Calculated properties

| compound | symmetry | system | functional | strain energy [meV atom⁻¹] | mean in-plane stress (negative in compression) [GPa] |
|---|---|---|---|---|---|
| copper aluminum telluride (CuAlTe₂) | I4̄2d | (100) biaxial strain, ε = +3% | PBEsol | 10.23 | 1.981 |
| Al5PSb4 | I-4 | -2.4% biaxial strain in the (001) plane | PBEsol | 9.127 | -2.273 |